Computed values

zinc-blende Si0.5Ge0.5, (V_Ge + P_Si) complex, alloy with ordered site occupancy, spin-only moment 0 μ_B at charge state -1, 1 μ_B at charge state -2 by HISS (remark: the same atoms are lower as another defect; a lower electronic state was found; such values missed their lab check) → relaxation energy (charge -1, from the geometry of charge -2) 0.26 eV, Huang Rhys factor (charge -1, from the geometry of charge -2) 18, effective phonon energy (charge -1, along the -1/-2 configuration coordinate) 14 meV, relaxation energy (charge -2, from the geometry of charge -1) 0.15 eV, Huang Rhys factor (charge -2, from the geometry of charge -1) 16, effective phonon energy (charge -2, along the -1/-2 configuration coordinate) 10 meV
SiH3 adsorbed on a Co/Si-terminated CoSi(100) slab already carrying 1.3 iPr-amd per nm², 1.56 nm² cell, iPr-amd: N,N'-diisopropylacetamidinate by r2SCAN+rVV10//rev-vdW-DF2 (remark: the same calculation in rev-vdW-DF2 missed its lab check on clean surfaces; the slab's lower magnetic state isn't used) → formation energy (against SiH4(g) and H2(g)) -1.59 eV
β-Ga2O3 [No. 12], (Ca_Ga + Al_Ga) complex, charge 0, spin 1/2, on the Ga site with 6 O at a mean 2.00 Å and the Ga site with 6 O at a mean 2.00 Å, about C1 symmetry, nucleus: Ga with 4 O at 1.79 to 1.88 Å, 3.37 Å from the atom with the most spin by r2SCAN on HSE06 geometries (remark: the isotropic part lacks core polarization; in a test radical the isotropic part was over 25% off the all-electron value) → isotropic ⁶⁹Ga hyperfine coupling a -13.5 MHz, axial ⁶⁹Ga hyperfine coupling b (A∥ = a + 2b) 0.57 MHz
0.5 ML O(3-fold hollow)/Mo(110)-(2×1), C atom (in C8H21N2Si; bonded to 3 H and C; one of 6 alike) of reacted SiH2(NHtBu)2 (split into C8H21N2Si (on O) and H (on Mo)), surface coverage 0.55 nm⁻² by RPBE ΔSCF on r2SCAN+rVV10 geometries (remark: its lab check passed, but had no case like this; other products may be lower) → core-level C 1s binding energy (from the Fermi level, calibrated to one measured line) 284.71 eV
reaction Zr(CH3)Cp2* → ZrCp2* + CH3* on Si-terminated ZrSi2(021) (axes c < a < b) by harmonic transition-state theory on rev-vdW-DF2 (remark: this method missed its lab check on barriers) → log10 of the forward rate constant in s⁻¹ (200 °C) 6.5, log10 of the forward rate constant in s⁻¹ (300 °C) 7.6, log10 of the forward rate constant in s⁻¹ (400 °C) 8.4, log10 of the backward rate constant in s⁻¹ (300 °C, per site at unit coverages) -2.7
4H-SiC, (Mg_Si + Be_Si) complex, 4H polytype, charge 0, spin 1, on the hexagonal site of Si and the hexagonal site of Si, about C1 symmetry, nucleus: C with 3 Si at 1.85 to 1.86 Å and 1 Mg at 2.16 Å, 3.39 Å from the atom with the most spin by DD-PBE0 on HSE06 geometries (remark: may be spin-contaminated) → isotropic ¹³C hyperfine coupling a 17.9 MHz, axial ¹³C hyperfine coupling b (A∥ = a + 2b) 15.9 MHz, net spin on the atom (in its Voronoi cell) 0.344 electrons
0.25 ML O(hcp)/Ru(0001)-(2×2), Cl atom (bonded to Ge, and to Ru of the surface) of intact adsorbed GeCl4, surface coverage 0.99 nm⁻² by r2SCAN ΔSCF on r2SCAN+rVV10 geometries (remark: its lab check passed, but had no case like this; at best metastable, as a reacted form is lower) → core-level Cl 2p3/2 binding energy (from the Fermi level, calibrated to one measured line) 199.58 eV
gaseous α-terpinene, name: 1-isopropyl-4-methyl-1,3-cyclohexadiene by G0W0@ωB97X-D3(BJ)//ωB97X-D3(BJ) → binding energy of occupied level 13 (counted from the highest, with levels of like energy grouped) 15.0 eV, binding energy of occupied level 14 (counted from the highest, with levels of like energy grouped) 15.1 eV, binding energy of occupied level 15 (counted from the highest, with levels of like energy grouped) 15.5 eV, binding energy of occupied level 16 (counted from the highest, with levels of like energy grouped) 16.1 eV, binding energy of occupied level 17 (counted from the highest, with levels of like energy grouped) 16.3 eV, binding energy of occupied level 18 (counted from the highest, with levels of like energy grouped) 18.1 eV
F-terminated amorphous HfO2 (6.7 F nm⁻²), surface O atom (bonded to O and 3 Hf; 4.7 Å below the adsorbate-free surface's top heavy atom; one of 2 alike) beside reacted F2 (split into 2 × F (on Hf)), surface coverage 0.84 nm⁻² by r2SCAN on r2SCAN+rVV10 geometries (remark: one small patch, and a learned potential made the glass; the surface is metastable, as it has a lower form; other products may be lower; less sure, as electrons probably drifted into a level that the hole pulls down) → Bader charge of O (with the core hole, counting its charge) -0.41 e
IrAl [No. 221], Hf_Ir defect by r2SCAN (remark: not checked against measurements; the ideal crystal is unstable in this method; may not be converged with the cell's size) → solution energy (against bulk Hf and bulk Ir) 3.08 eV
a-In-Zn-O (cation ratio In:Zn = 2:1), O atom (neighbours In at 2.07 Å (which has 5 O), In at 2.08 Å (6 O), In at 2.14 Å (6 O), Zn at 2.20 Å (5 O)), quenched structure 8, no defects by r2SCAN ΔSCF (remark: not checked against measurements; a learned potential made the glass) → core-level O 1s binding-energy shift (relative to its element's mean in the defect-free film) -0.55 eV
rutile TiO2, Ir_Ti defect, total magnetic moment 3 μB for q = +2 and 2 μB for q = +1 by DD-r2SCAN (remark: depends on the cell's size; the host also self-traps holes; such barriers missed their lab check, and real ones can be far lower) → Marcus capture barrier (hole capture at charge +1) 0.02 eV
NiSi2 [Fm-3m], Ga migration by the vacancy mechanism, on Si's site, paired with a vacancy of Si by r2SCAN (remark: this method missed its lab check; an upper bound) → activation energy of diffusion at a fixed vacancy concentration 1.44 eV
interstitial H near the interface of SiO2 on 4H-SiC(11-20), 6.8 Å into the 4H-SiC from interface 1, bonded to 1 C + 1 Si at charge +1, bonded to 4 Si at charge -1, Fermi level at the VBM of 4H-SiC, against H2 molecules by r2SCAN (remark: one site in one model; not checked against measurements) → formation energy (charge +1) 1.03 eV, formation energy (charge 0) 2.98 eV
CH2CH* → CH2* + CH* on D0₂₃ ZrAl3(110) (Al-terminated) by harmonic transition-state theory on r2SCAN+rVV10//rev-vdW-DF2 (remark: the same calculation in rev-vdW-DF2 missed its lab check on barriers) → log10 of the forward rate constant in s⁻¹ (200 °C) 1.2, log10 of the forward rate constant in s⁻¹ (300 °C) 3.2, log10 of the forward rate constant in s⁻¹ (400 °C) 4.7, log10 of the backward rate constant in s⁻¹ (300 °C, per site at unit coverages) -2.7
pristine β-Si3N4(10-10), surface N atom (bonded to 3 Si, and to Hf of the adsorbate; level with the adsorbate-free surface's top heavy atom; one of 2 alike) beside intact adsorbed HfCl4, surface coverage 0.76 nm⁻² by PBEsol ΔSCF on r2SCAN+rVV10 geometries (remark: its lab check passed, but had no case like this; partly dissociated, with a bond stretched by over 18%; at best metastable, as a reacted form is lower) → core-level N 1s binding energy (from the vacuum level of the adsorbate-free surface, calibrated to one measured line) 404.58 eV, core-level N 1s binding-energy shift (relative to the substrate's own line) 0.92 eV
Cu on In's site near the interface of amorphous HfO2 on amorphous In3GaZn2O8, 0.6 Å into the amorphous In3GaZn2O8 from interface 2, at a site bonded to 6 O, Fermi level at the VBM of amorphous In3GaZn2O8, against fcc Cu and tetragonal In by HISS (remark: one site in one model; a hybrid's energy for a metal is a doubtful reference; not checked against measurements) → formation energy (charge -1) 5.56 eV, formation energy (charge -2) 9.61 eV
cubic Y2O3 [Ia-3], N on O's site next to Si on Y's site, charge -1, spin 1/2, on the Y site with 6 O at a mean 2.28 Å, about C1 symmetry, nucleus: O with 4 Y at 2.21 to 2.30 Å, 4.17 Å from the atom with the most spin by HSE06 (remark: this charge is never the stable one) → principal ¹⁷O hyperfine value (smallest in size) -11.1 MHz, principal ¹⁷O hyperfine value (middle in size) -11.5 MHz, principal ¹⁷O hyperfine value (largest in size) -18.9 MHz, core-polarization part of the isotropic ¹⁷O hyperfine coupling 1.48 MHz
hexagonal La2O3, (V_O + F_O) complex, charge -3, spin 1, on the O site with 6 La at a mean 2.73 Å and the O site with 4 La at a mean 2.39 Å, about C1 symmetry, nucleus: O with 4 La at 2.30 to 2.46 Å, 2.43 Å from the atom with the most spin by r2SCAN on HSE06 geometries (remark: the ground state is unsure) → quadrupole coupling eQVzz/h of ¹⁷O -1.16 MHz, net spin on the atom (in its Voronoi cell) 0.111 electrons
MgO [Fm-3m], N on O's site next to Na on Mg's site, charge +4, Cs symmetry by HSE06 at r2SCAN's lattice → mean distance from N to 3 O neighbours (for the defect's N) 1.416 Å, mean distance from Na to 3 O neighbours (for the defect's Na) 2.104 Å
a-Ga-Zn-O (cation ratio Ga:Zn = 1:2), Zn atom (bonded to 4 O; 2.54 Å from the defect) at interstitial H (charge -1; as a hydroxyl; nearest metals Zn at 2.2 Å, Zn at 2.4 Å, Zn at 2.4 Å, Zn at 2.5 Å and Zn at 2.6 Å) by LAK on r2SCAN geometries (remark: such values missed their lab check; a learned potential made the glass; metals trap two of the electrons, and in HSE06 such forms are almost never as stable as charge +1; includes a lasting rearrangement of the glass) → quadrupole coupling C_Q of ⁶⁷Zn 36.8 MHz
amorphous SiO2 with 4.1 OH per nm², etch step (*O)SiF3 + HF(g) + NH3(g) → *OH + NH3(g) + SiF4(g) (HF breaking the last Si-O back bond, with NH3 as the proton's relay; once the site has reacted with 1 HF), at a site where one Si atom starts bonded to F at 1.56, F at 1.57, F at 1.57, O at 1.59 Å, 1.45 nm² cell by ωB97M-V//r2SCAN+rVV10 (remark: not checked against measurements; one patch of a glass that a learned potential made; one site of one small amorphous model; the surface is metastable, as it has a lower form) → reaction energy (from the separated reactants to the separated products) 0.04 eV, reaction energy (from the separated reactants to the separated products, at the best site found) -0.12 eV
diamond (C), Ag_C defect, charge 0, spin 3/2, about Td symmetry, nucleus: C with 4 C at 1.52 to 1.54 Å, 5.06 Å from the atom with the most spin, mean of 12 alike by r2SCAN on HSE06 geometries (remark: in a test radical the isotropic part was over 25% off the all-electron value) → isotropic ¹³C hyperfine coupling a 2.48 MHz, axial ¹³C hyperfine coupling b (A∥ = a + 2b) 0.50 MHz
clean (111) facet of bixbyite-structured In2O3, surface In atom (bonded to 5 O, and to Cl of the adsorbate; 0.9 Å below the adsorbate-free surface's top heavy atom; one of 2 alike) beside reacted BCl3 (split into BCl2 (on O) and Cl (on In)), surface coverage 0.56 nm⁻² by r2SCAN ΔSCF on r2SCAN+rVV10 geometries (remark: its lab check passed, but had no case like this; other products may be lower) → core-level In 3d5/2 binding-energy shift (relative to the substrate's own line) 0.29 eV, initial-state part of the In 3d5/2 shift (relative to the substrate's own line) 0.19 eV, final-state (screening) part of the In 3d5/2 shift (relative to the substrate's own line) 0.10 eV